DFT results

When a surface Co atom (bonded to 7 Si, and to Si of the adsorbate; 0.4 Å below the adsorbate-free surface's top heavy atom) beside reacted SiHMe3 (split into C3H9Si (on Co) and H (on Co and Si)) on bare CoSi2(111), ending in a Si-Co-Si trilayer (coverage 0.91 per nm²) is calculated with RPBE ΔSCF on r2SCAN+rVV10 geometries (remark: its lab check passed, but had no case like this; other products may be lower), the Co 2p3/2 CLS relative to the substrate component is -0.05 eV.
We ran PBEsol ΔSCF on r2SCAN+rVV10 geometries on a surface Co atom (bonded to 9 Co, and to C of the adsorbate; 0.1 Å above the adsorbate-free surface's top heavy atom; one of 3 alike) beside reacted AlMe2Cl (split into CH3Al (on Co), CH3 (on Co) and Cl (on Co)) on bare Co(0001) slab (surface concentration Γ = 1.19 nm⁻²) (remark: its lab check passed, but had no case like this; other products may be lower; about the mean of a spin-split line) and found that its Co 2p3/2 CLS relative to the substrate component is -0.13 eV.